Task: estimate the r2SCAN result for SrAgSCl (space group P4/nmm) (ε_[001] = -2.4%, uniaxial).
Answer: lowest optical phonon frequency at Γ (imaginary shown as negative) 34.89 1/cm, average ε$_∞$ 5.116 and n$_{avg}$ (long-wavelength limit, mean over directions) 2.262